Calculated properties

With r²SCAN, we obtain for Zr2TiAl [Fm-3m] a nearest neighbours (Zr–Al) of 2.97 Å and a nearest neighbours (Zr–Ti) of 2.97 Å. Calculations on Na4Sn3S8 [C2/c] with r²SCAN yield a nearest neighbours (Sn–S) of 2.36 Å and a nearest neighbours (Na–S) of 2.75 Å. Calculations on Zr2CrSi2 [C2/m] with r²SCAN yield a nearest neighbours (Cr–Si) of 2.37 Å, a nearest neighbours (Si–Si) of 2.40 Å and a nearest neighbours (Zr–Si) of 2.74 Å. Calculations on La2BiTe [I41/amd] with r2SCAN+rVV10 yield a nearest neighbours (La–Bi) of 3.26 Å and a nearest neighbours (La–Te) of 3.27 Å.